LAK gives La$_3$Os (Pnma) (r2SCAN structure, axes c < a < b) an average Fermi velocity of 1.94 ×10⁵ m/s.
r2SCAN + spin-orbit coupling gives pentaniobium trisilicide (I4/mcm) (r2SCAN structure) an average Fermi velocity of 4.85 ×10⁵ m/s.
r2SCAN + spin-orbit coupling predicts that gamma''-NbNi$_3$ (r2SCAN structure) has an average Fermi velocity of 4.89 ×10⁵ m/s.
r²SCAN gives WC-type molybdenum phosphide (r2SCAN structure) an average Fermi velocity of 7.05 ×10⁵ m/s.
GGA-PBEsol gives NbRh (P4/mmm) (r2SCAN structure) (remark: the lattice has imaginary phonons at 295 K in one or more functionals) an average Fermi velocity of 6.71 ×10⁵ m/s.
r2SCAN + spin-orbit coupling gives ZrCu$_4$Ag (F$\bar{4}$3m) (r2SCAN structure) an average Fermi velocity of 4.03 ×10⁵ m/s.
HSE predicts that SrPdAs (P63/mmc) (r2SCAN structure) has an average Fermi velocity of 9.67 ×10⁵ m/s.
LAK gives MgPt$_5$P (P4/mmm) (r2SCAN structure) an average Fermi velocity of 6.25 ×10⁵ m/s.
LAK predicts that Heusler Ni$_2$HfSn (r2SCAN structure) has an average Fermi velocity of 4.67 ×10⁵ m/s.
HSE predicts that LaAlSi$_2$ (P$\bar{3}$m1) (r2SCAN structure) has an average Fermi velocity of 7.64 ×10⁵ m/s.
r2SCAN + spin-orbit coupling gives Chevrel LiMo$_6$Se$_8$ (r2SCAN structure) an average Fermi velocity of 1.58 ×10⁵ m/s.
LAK predicts that RbAg$_5$Se$_3$ (P4/nbm) (r2SCAN structure) (remark: its Fermi surface is small, so slight doping could change this greatly) has an average Fermi velocity of 3.56 ×10⁵ m/s.
r²SCAN predicts that LaRh$_6$Ge$_4$ (P$\bar{6}$m2) (r2SCAN structure) has an average Fermi velocity of 4.49 ×10⁵ m/s.
r²SCAN gives CaPtGe$_2$ (Immm) (r2SCAN structure, axes a < b < c) an average Fermi velocity of 6.37 ×10⁵ m/s.
r²SCAN gives Ca (Im-3m) (r2SCAN structure) (remark: the lattice has imaginary phonons at 295 K in one or more functionals) an average Fermi velocity of 5.24 ×10⁵ m/s.
r2SCAN + spin-orbit coupling gives ZrPtGe (Pnma) (r2SCAN structure, axes b < a < c) (remark: its Fermi surface is small, so slight doping could change this greatly) an average Fermi velocity of 3.02 ×10⁵ m/s.
r2SCAN + spin-orbit coupling gives HfNi$_3$ (P6$_3$/mmc) (r2SCAN structure) an average Fermi velocity of 3.88 ×10⁵ m/s.
r²SCAN predicts that ZrBi$_2$ (Pnnm) (r2SCAN structure, axes c < a < b) (remark: without dispersion, so weakly bound layers or chains may lie too far apart) has an average Fermi velocity of 3.78 ×10⁵ m/s.
GGA-PBEsol predicts that SrMg$_2$Pd (Cmcm) (r2SCAN structure, axes a < c < b) has an average Fermi velocity of 6.21 ×10⁵ m/s.
LAK gives Ni$_2$Ga (P6$_3$/mmc) (r2SCAN structure) (remark: the lattice has imaginary phonons at 295 K in one or more functionals) an average Fermi velocity of 4.92 ×10⁵ m/s.
GGA-PBEsol gives NaAuIn$_2$ (Cmcm) (r2SCAN structure, axes a < c < b) an average Fermi velocity of 8.48 ×10⁵ m/s.
LAK gives D011 Al$_3$Ni (r2SCAN structure, axes c < a < b) an average Fermi velocity of 7.50 ×10⁵ m/s.
r²SCAN predicts that SrPd$_2$Si$_2$ (I4/mmm) (r2SCAN structure) has an average Fermi velocity of 6.57 ×10⁵ m/s.
LAK predicts that hexagonal HfRuP (r2SCAN structure) has an average Fermi velocity of 3.06 ×10⁵ m/s.
r2SCAN + spin-orbit coupling predicts that monoclinic LaPt$_2$Ge$_2$ (P2$_1$/c) (r2SCAN structure, axes b < c < a) has an average Fermi velocity of 4.67 ×10⁵ m/s.
r²SCAN predicts that B2 LuPd (r2SCAN structure) has an average Fermi velocity of 8.76 ×10⁵ m/s.
GGA-PBEsol gives purple plague (AuAl$_2$) (Fm$\bar{3}$m) (r2SCAN structure) an average Fermi velocity of 12.0 ×10⁵ m/s.
GGA-PBEsol predicts that Nb$_3$Al$_2$N (P4$_1$32) (r2SCAN structure) has an average Fermi velocity of 2.57 ×10⁵ m/s.
LAK predicts that Ni3Sb (Pmmn) (r2SCAN structure, axes a < c < b) has an average Fermi velocity of 4.55 ×10⁵ m/s.
HSE predicts that SrTl (Pm$\bar{3}$m) (r2SCAN structure) has an average Fermi velocity of 10.1 ×10⁵ m/s.
r²SCAN predicts that La$_2$AuP$_2$O (C2/m) (r2SCAN structure, axes b < c < a) (remark: its Fermi surface is small, so slight doping could change this greatly; it has a gap, or nearly one, in some functional, so may be no metal) has an average Fermi velocity of 2.71 ×10⁵ m/s.
r²SCAN predicts that Pd$_2$B (Pnnm) (r2SCAN structure, axes c < a < b) has an average Fermi velocity of 8.29 ×10⁵ m/s.